Simulation summary

rev-vdW-DF2 predicts that a neutral V$_\text{Te}$ center (site 4 of 6) in ordered MoS$_{0.25}$Se$_{0.25}$Te$_{1.5}$ (space group Pm, no. 6) (24-site supercell) has a calculated E$_{LUMO}$ − E$_{HOMO}$ of 0.190 eV. PBE0@PBE predicts that a two-dimensional crystal of α-platinum dioxide (space group P6$_3$mc, no. 186) (3-layer) has a calculated minimum direct band gap of 4.273 eV. r2SCAN+D3(BJ) predicts that tantalum disulfide (TaS$_2$) (space group R$\bar{3}$m, no. 166) has a unit-cell parameter a of 3.364 angstrom, a unit-cell parameter c of 35.91 angstrom, a density ρ of 6.938 g cm⁻³, an avg. NN distance r$_{NN}$ of 2.465 angstrom and an average interlayer spacing of 5.986 angstrom. Measurements on it find a = 3.32 Å (γ, C19 type, X-ray diffraction). Measurements on TaS2 (phase not stated) find a density of 6.86 g/cm³. PBE gives a neutral V$_\text{Cu}$ center in L11 PtCu (space group R$\bar{3}$m, no. 166) (32-site supercell) an average nearest-neighbor outward relaxation at the defect site of -0.021 angstrom and a maximum host-atom displacement of 0.023 angstrom. r2SCAN gives Cd$_2$ZnSTe$_2$(11$\bar{2}$0) (space group P3m1, no. 156) (film 8.6 angstroms in thickness) an electron affinity (EA) of 3.7 eV. PET-OMat-S (machine-learned potential) gives Al6AsP2Sb3 (space group Cm) a G$_H$ of 31.92 GPa, a Young's modulus E in the Hill approximation of 81.00 GPa, a highest zone-center phonon frequency of the computed cell of 397.1 cm-1, a mixing energy relative to Al$_2$AsSb and Al$_2$PSb in the R3m structure of -0.777 meV/atom, a ν (Hill average) of 0.269 and a Vickers hardness (empirical model) of 4.820 GPa. LDA predicts that CoNiSi$_2$ (space group Pmm2, no. 25) has a density of states within about 0.2 eV of the Fermi energy of 0.422 states/eV per atom, a Fermi velocity averaged over the Fermi surface of 3.551 10⁵ m/s, a spin polarization near E$_F$ of -23.91 % and a maximum site-projected spin moment of 0.278 μ_B. PBEsol predicts that ordered ZnS$_{0.5}$Te$_{0.5}$(11$\bar{2}$0) (space group R3m, no. 160) (film 8.1 angstroms in thickness) has an E$_{surf}$ of 0.3 J m⁻². PBE0@PBE gives ordered Sn$_{0.5}$Ge$_{0.5}$O$_2$(100) (space group P$\bar{4}$2$_1$m, no. 113) (film 6.9 angstroms in thickness) an ionization energy of 9.7 eV. PBEsol predicts that a Bi$_\text{Sn}$ center (site 1 of 2) in Ag$_2$Cu$_3$NiSn$_2$ (space group Amm2, no. 38) (Bi doping level: 25%) has a density of states within about 0.4 eV of the Fermi energy of 0.375 states/eV per atom. r2SCAN gives the (010) surface of PbZnO2 (space group P21/m) (16.5 Å film) (remark: doubtful: the cells may differ in a second way, such as a distortion that only some of them made, so their differences needn't come from the stated change) an E$_{surf}$ of 0.3 J m⁻². PET-OMAD-S (machine-learned potential) predicts that ZrTiNbN$_3$ (space group Imm2, no. 44) (remark: without LO-TO splitting) has a highest optical phonon frequency at Γ of 583 cm-1. PBE predicts that a (101)-oriented surface of cerium oxytelluride (Ce$_2$O$_2$Te) (space group I4/mmm, no. 139) (film 3.9 angstroms in thickness) has a spin polarization near E$_F$ of 99.83 % and a maximum site-projected spin moment of 0.888 μ_B. PET-OMat-S (machine-learned potential) gives FeMoAs$_2$(100) (space group Pmn2$_1$, no. 31) (film 8.4 angstroms in thickness) an E$_{surf}$ of 1.4 J m⁻². PBEsol predicts that InGaScSb$_3$ (space group I4mm, no. 107) has a density of states within about 0.4 eV of the Fermi energy of 0.468 states/eV per atom. WC gives AgAu (space group P4/mmm, no. 123) a density of states within about 0.4 eV of the Fermi energy of 0.258 states/eV per atom, a G$_H$ of 38.97 GPa, a Young's modulus E in the Hill approximation of 108.0 GPa and an enthalpy of mixing ΔH$_{mix}$ with respect to pure Fm$\bar{3}$m gold and Fm$\bar{3}$m silver of -57.43 meV/atom. PBEsol gives LaCu$_2$Sn$_2$ (space group P4/nmm, no. 129) a formation enthalpy of -0.5 eV/atom. PET-OMat-S (machine-learned potential) gives ordered Zn$_{0.25}$Hg$_{0.75}$S (space group P$\bar{4}$3m, no. 215) a mixing energy relative to HgS and ZnS in the F$\bar{4}$3m structure of 11.96 meV/atom. PBEsol predicts that a neutral C$_\text{N}$ center (next to 3 Nb and 3 Ta) in TaNbCN (space group P3m1, no. 156) (32-site supercell, all Δμ = 0 relative to the elemental phases) has a formation energy of 1.2 eV. PBE predicts that a Pd$_\text{Rh}$ center (next to 6 Rh and 6 Ti) in Ti$_3$Rh$_5$ (space group Pbam, no. 55) (Pd doping level: 5%) has a unit-cell parameter a of 5.417 angstrom, a b lattice parameter of 10.53 angstrom, a unit-cell parameter c of 4.114 angstrom, an average of the 12 shortest interatomic distances from the doping site of 2.799 angstrom and a volume change per atom of 0.293 %. PBE0@PBE predicts that ordered In$_{0.5}$Ga$_{0.5}$S$_{0.5}$Te$_{0.5}$ (space group Pmn2$_1$, no. 31) (remark: doubtful) has a calculated band gap of 1.9 eV. HSE06@PBE gives the (11-20) surface of Zn2SeTe (space group P3m1) (4.1 Å film) a calculated band gap of 3.7 eV. Experiment gives bulk ZnSe0.5Te0.5 (alloy, F-43m) a band gap of 2.3 eV. HSE06 gives orthorhombic cesium lead bromide(010) (space group Pnma, no. 62) (film 6.8 angstroms in thickness) a calculated band gap of 4.4 eV. MACE-MPA-0 (machine-learned potential) predicts that a neutral Te vacancy (site 4 of 4) in a sheet of Bi2Sb2SeSTe4 (20-atom cell, from the pure elements) has a formation energy of 1.0 eV.